Simulation summary

| crystal | space group | case | functional | γ_surf [J/m²] |
|---|---|---|---|---|
| NdAgCl4 | P3 | (11-21) surface | r2SCAN+rVV10 | 0.44 |